DFT results

Formula, Space group, Case, Functional, Remark, Highest phonon wavenumber at q = 0 (without LO–TO splitting) [1/cm]
Pt2Ta, "Cmcm, No. 63", -0.75% [100] uniaxial strain, r2SCAN, without LO-TO splitting, 184
InY3N, "Pm-3m, No. 221", -, HSE06, without LO-TO splitting, 407
Ga3La2Ca, "P4/mmm, No. 123", -2.4% [001] uniaxial strain, HSE06, without LO-TO splitting, 185
Al8CoFeHf2, "I4/mmm, No. 139", -, HSE06, without LO-TO splitting, 421